Formula & Case & Method & Remark & Result \\
\hline
amorphous SiO$_{2}$ surface with an OH density of 4.1 nm⁻² & Mo(CO)6 adsorbed on a full inhibitor layer of butyl(dimethylamino)dimethylsilane (bound by SiMe2(nBu)(NMe2) + H* → SiC6H15* + C2H7N; 2.1 per nm²), supercell area 1.45 nm², p$_{gas}$ = 10 Pa & transition-state theory on ωB97M-V//r2SCAN+rVV10 & not checked against measurements; one patch of a glass that a learned potential made; the slab has a lower form; with estimated vibrations & log10 θ$_{eq}$ of the intact molecule at 250 °C, neglecting reactions -8.7 \\
HfO$_{2}$/GaN(0001) interface & O atom (bonded to 4 Hf at 2.16 to 2.28 Å; 1.6 Å into the amorphous HfO2 from the interface at the N face (000-1) of GaN) in a stack & HSE & one small model of the interface & IAO partial charge on O in the ground state -0.82 e \\